Calculated properties

Calculations on Au$_{2}$AgZn (110) (P4/mmm) (8.5 Å film) with HSE06 hybrid DFT yield a density of states within about 0.2 eV of the Fermi level of 0.226 states/eV per atom.

With BEEF-vdW, we obtain for Cu$_{5}$Al$_{4}$ (110) (I4/mmm) (22.2 Å film) (remark: doubtful) a density of states within about 0.2 eV of the Fermi level of 0.328 states/eV per atom.

Calculations on Au$_{8}$AgZn$_{6}$ (10$\bar{1}$1) (R$\bar{3}$) (11.9 Å film) with r2SCAN meta-GGA yield a density of states within about 0.2 eV of the Fermi level of 0.271 states/eV per atom.

With v2-sregTM, we obtain for a (111)-cut slab of Pd$_{6}$Zn$_{2}$B (about 9 Å thick (on the ordered crystal's own axes), with Ni for the outermost Pd) (remark: doubtful) a density of states within about 0.2 eV of the Fermi level of 0.729 states/eV per atom.

With HSE06 hybrid DFT, we obtain for Sc$_{3}$As$_{2}$S (P$\bar{3}$m1) a density of states within about 0.2 eV of the Fermi level of 0.245 states/eV per atom.

With r2SCAN meta-GGA, we obtain for BaGa$_{2}$Ge$_{2}$ (100) (I4/mmm) (17.8 Å film) a density of states within about 0.2 eV of the Fermi level of 0.355 states/eV per atom.

With r2SCAN meta-GGA, we obtain for Sc$_{3}$Sb$_{2}$S (10$\bar{1}$0) (P$\bar{3}$m1) (13.6 Å film) a density of states within about 0.2 eV of the Fermi level of 0.417 states/eV per atom.

Calculations on L12 NbRh$_{3}$ (311) (5.8 Å film) with DFT (PBEsol) yield a density of states within about 0.2 eV of the Fermi level of 1.110 states/eV per atom.